{"compound": "Mg5Rh6In", "space_group": "Immm", "method": "r²SCAN", "shear modulus [GPa]": 69.6, "Young's modulus [GPa]": 178, "Poisson ratio": 0.28, "density [g/cm³]": 7.85, "hydrostatic bulk modulus [GPa]": 136, "universal anisotropy index": 0.25}
{"compound": "Hf(SeO3)2", "space_group": "R3", "method": "r2SCAN+rVV10", "shear modulus [GPa]": 20.9, "Young's modulus [GPa]": 50.7, "Poisson ratio": 0.21, "density [g/cm³]": 5.25, "hydrostatic bulk modulus [GPa]": 25.2, "universal anisotropy index": 1.5}
{"compound": "La3YAs4", "space_group": "Cmmm", "method": "r2SCAN+rVV10", "shear modulus [GPa]": 47.2, "Young's modulus [GPa]": 117, "Poisson ratio": 0.24, "density [g/cm³]": 5.93, "hydrostatic bulk modulus [GPa]": 74.1, "universal anisotropy index": 0.71}
{"compound": "Ba3In2(PO4)4", "space_group": "P21/c", "method": "r²SCAN", "shear modulus [GPa]": 34.8, "Young's modulus [GPa]": 86.9, "Poisson ratio": 0.25, "density [g/cm³]": 4.79, "hydrostatic bulk modulus [GPa]": 51.9, "universal anisotropy index": 1.9}
{"compound": "Tl2SiSe3", "space_group": "P-1", "method": "r2SCAN+rVV10", "shear modulus [GPa]": 9.0, "Young's modulus [GPa]": 23.7, "Poisson ratio": 0.32, "density [g/cm³]": 6.53, "hydrostatic bulk modulus [GPa]": 21.1, "universal anisotropy index": 3.7, "observed": "density 6.49 g/cm³ (triclinic, X-ray density)"}
{"compound": "SrIn2O4", "space_group": "Pnma", "method": "r²SCAN", "shear modulus [GPa]": 71.6, "Young's modulus [GPa]": 185, "Poisson ratio": 0.29, "density [g/cm³]": 6.81, "hydrostatic bulk modulus [GPa]": 146, "universal anisotropy index": 0.08}
{"compound": "MnPdRhSe4", "space_group": "Cm", "method": "r²SCAN", "shear modulus [GPa]": 27.9, "Young's modulus [GPa]": 73.4, "Poisson ratio": 0.32, "density [g/cm³]": 6.90, "hydrostatic bulk modulus [GPa]": 64.3, "universal anisotropy index": 0.36}
{"compound": "CrTiTaO6", "space_group": "P42nm", "method": "r2SCAN+U", "shear modulus [GPa]": 114, "Young's modulus [GPa]": 295, "Poisson ratio": 0.29, "density [g/cm³]": 6.48, "hydrostatic bulk modulus [GPa]": 233, "universal anisotropy index": 1.5}
{"compound": "MnCu2Al3", "space_group": "P4/mmm", "method": "r²SCAN", "shear modulus [GPa]": 63.6, "Young's modulus [GPa]": 164, "Poisson ratio": 0.29, "density [g/cm³]": 5.53, "hydrostatic bulk modulus [GPa]": 127, "universal anisotropy index": 3.4}
{"compound": "Fe2VS4", "space_group": "Cm", "method": "r²SCAN", "shear modulus [GPa]": 42.1, "Young's modulus [GPa]": 106, "Poisson ratio": 0.26, "density [g/cm³]": 4.17, "hydrostatic bulk modulus [GPa]": 73.9, "universal anisotropy index": 0.11}
{"compound": "Sc3MnB7", "space_group": "Cmcm", "method": "r²SCAN", "shear modulus [GPa]": 193, "Young's modulus [GPa]": 435, "Poisson ratio": 0.13, "density [g/cm³]": 4.09, "hydrostatic bulk modulus [GPa]": 195, "universal anisotropy index": 0.08}
{"compound": "Ca2NiPtSn4", "space_group": "Amm2", "method": "r²SCAN", "shear modulus [GPa]": 29.7, "Young's modulus [GPa]": 77.8, "Poisson ratio": 0.31, "density [g/cm³]": 7.47, "hydrostatic bulk modulus [GPa]": 65.1, "universal anisotropy index": 1.0}
{"compound": "NaH2PO4·2H2O", "space_group": "P212121", "method": "r²SCAN", "shear modulus [GPa]": 13.7, "Young's modulus [GPa]": 35.2, "Poisson ratio": 0.28, "density [g/cm³]": 1.96, "hydrostatic bulk modulus [GPa]": 25.0, "universal anisotropy index": 0.84, "observed": "density 1.91 g/cm³ (given as specific gravity)"}
{"compound": "Zr3V2Ge3", "space_group": "P63/mcm", "method": "r²SCAN", "shear modulus [GPa]": 82.0, "Young's modulus [GPa]": 203, "Poisson ratio": 0.24, "density [g/cm³]": 7.05, "hydrostatic bulk modulus [GPa]": 129, "universal anisotropy index": 0.46}
{"compound": "Zr6CuSe2", "space_group": "P-62m", "method": "r²SCAN", "shear modulus [GPa]": 64.1, "Young's modulus [GPa]": 164, "Poisson ratio": 0.28, "density [g/cm³]": 7.20, "hydrostatic bulk modulus [GPa]": 124, "universal anisotropy index": 0.05}
{"compound": "CuAu7Al2", "space_group": "I4/mmm", "method": "r²SCAN", "shear modulus [GPa]": 19.1, "Young's modulus [GPa]": 54.5, "Poisson ratio": 0.43, "density [g/cm³]": 14.2, "hydrostatic bulk modulus [GPa]": 129, "universal anisotropy index": 5.1}
{"compound": "Y2Co3Si5", "space_group": "C2/c", "method": "r²SCAN", "shear modulus [GPa]": 93.6, "Young's modulus [GPa]": 232, "Poisson ratio": 0.24, "density [g/cm³]": 5.62, "hydrostatic bulk modulus [GPa]": 147, "universal anisotropy index": 0.14}
{"compound": "CaLa3Pt8", "space_group": "R3m", "method": "r²SCAN", "shear modulus [GPa]": 61.9, "Young's modulus [GPa]": 164, "Poisson ratio": 0.32, "density [g/cm³]": 14.2, "hydrostatic bulk modulus [GPa]": 154, "universal anisotropy index": 0.21}
{"compound": "Sn3Te2S2", "space_group": "C2/m", "method": "r2SCAN+rVV10", "shear modulus [GPa]": 17.4, "Young's modulus [GPa]": 45.0, "Poisson ratio": 0.29, "density [g/cm³]": 5.58, "hydrostatic bulk modulus [GPa]": 33.8, "universal anisotropy index": 1.8}
{"compound": "BiSb3Te6", "space_group": "R-3m", "method": "r2SCAN+rVV10", "shear modulus [GPa]": 19.7, "Young's modulus [GPa]": 48.6, "Poisson ratio": 0.23, "density [g/cm³]": 6.66, "hydrostatic bulk modulus [GPa]": 28.2, "universal anisotropy index": 1.7, "observed": "Bi0.5Sb1.5Te3 (alloy, R-3m): shear modulus 21.1 GPa (initial sample before powdering, 4 mass% excess Te, ultrasonic), Young's modulus 42 GPa (polycrystal, hot pressed, PEM), Poisson's ratio 0.292 (initial sample before powdering, 4 mass% excess Te, ultrasonic), bulk modulus 43.7 GPa (initial sample before powdering, 4 mass% excess Te, ultrasonic)"}
{"compound": "CsOsO3N", "space_group": "Pnma", "method": "r²SCAN", "shear modulus [GPa]": 4.8, "Young's modulus [GPa]": 13.1, "Poisson ratio": 0.37, "density [g/cm³]": 5.16, "hydrostatic bulk modulus [GPa]": 17.5, "universal anisotropy index": 13}
{"compound": "Co(H3PO4)2(H2PO4)2", "space_group": "P-1", "method": "r2SCAN+U+rVV10", "shear modulus [GPa]": 18.8, "Young's modulus [GPa]": 48.0, "Poisson ratio": 0.27, "density [g/cm³]": 2.57, "hydrostatic bulk modulus [GPa]": 33.3, "universal anisotropy index": 1.3}
{"compound": "Ca2InAl", "space_group": "Amm2", "method": "r²SCAN", "shear modulus [GPa]": 25.1, "Young's modulus [GPa]": 61.0, "Poisson ratio": 0.22, "density [g/cm³]": 3.21, "hydrostatic bulk modulus [GPa]": 32.8, "universal anisotropy index": 1.7}
{"compound": "Ba2HfRuO6", "space_group": "Fm-3m", "method": "r²SCAN", "shear modulus [GPa]": 92.5, "Young's modulus [GPa]": 236, "Poisson ratio": 0.28, "density [g/cm³]": 7.92, "hydrostatic bulk modulus [GPa]": 176, "universal anisotropy index": 0.10}
{"compound": "BaMo3Te3", "space_group": "P63/m", "method": "r2SCAN+rVV10", "shear modulus [GPa]": 32.9, "Young's modulus [GPa]": 82.7, "Poisson ratio": 0.26, "density [g/cm³]": 7.39, "hydrostatic bulk modulus [GPa]": 52.5, "universal anisotropy index": 1.2}
{"compound": "SrCu2Ga5", "space_group": "Immm", "method": "r²SCAN", "shear modulus [GPa]": 42.9, "Young's modulus [GPa]": 107, "Poisson ratio": 0.25, "density [g/cm³]": 6.58, "hydrostatic bulk modulus [GPa]": 71.8, "universal anisotropy index": 0.24}
{"compound": "MoNi9Al2", "space_group": "P4/mmm", "method": "r²SCAN", "shear modulus [GPa]": 104, "Young's modulus [GPa]": 269, "Poisson ratio": 0.29, "density [g/cm³]": 8.42, "hydrostatic bulk modulus [GPa]": 219, "universal anisotropy index": 1.0}
{"compound": "melilite-type Na2LiBe2F7", "method": "r²SCAN", "shear modulus [GPa]": 16.7, "Young's modulus [GPa]": 44.3, "Poisson ratio": 0.33, "density [g/cm³]": 2.49, "hydrostatic bulk modulus [GPa]": 42.4, "universal anisotropy index": 0.82}
{"compound": "Hf6CuGa2", "space_group": "P-62m", "method": "r²SCAN", "shear modulus [GPa]": 71.9, "Young's modulus [GPa]": 182, "Poisson ratio": 0.26, "density [g/cm³]": 12.1, "hydrostatic bulk modulus [GPa]": 128, "universal anisotropy index": 0.15}
{"compound": "Pt5S4", "space_group": "P21/c", "method": "r²SCAN", "shear modulus [GPa]": 67.2, "Young's modulus [GPa]": 177, "Poisson ratio": 0.32, "density [g/cm³]": 12.1, "hydrostatic bulk modulus [GPa]": 162, "universal anisotropy index": 0.97}
{"compound": "Au3In2Ga", "space_group": "Cmcm", "method": "r²SCAN", "shear modulus [GPa]": 18.2, "Young's modulus [GPa]": 51.1, "Poisson ratio": 0.40, "density [g/cm³]": 11.8, "hydrostatic bulk modulus [GPa]": 86.7, "universal anisotropy index": 5.4}
{"compound": "Al4B6O15", "space_group": "R3", "method": "r²SCAN", "shear modulus [GPa]": 80.2, "Young's modulus [GPa]": 195, "Poisson ratio": 0.21, "density [g/cm³]": 2.80, "hydrostatic bulk modulus [GPa]": 103, "universal anisotropy index": 1.0}